Computed values

- rock-salt LaO, (100) surface: r²SCAN electron work function 2.47 eV
- tetragonal ZrCoGa₂ (space group #107), (110) surface: r²SCAN electron work function 4.54 eV
- orthorhombic NaBa₂Y₃Ag₃Te₉ (space group #63), (011) surface: r²SCAN electron work function 5.36 eV
- orthorhombic La₂Ir₂O₇ (space group #36), (100) surface: r²SCAN electron work function 4.11 eV
- WReB4 (space group Pmma), (011) surface: r²SCAN electron work function 4.47 eV
- cubic Zr₂W₃Re (space group #212), (310) surface: r²SCAN electron work function 3.93 eV
- hexagonal Hf₄GaSn₂N₂ (space group #194), (0001) surface: r²SCAN electron work function 4.97 eV
- hexagonal Mo₂PtN (space group #194), (101̄0) surface: r²SCAN electron work function 4.65 eV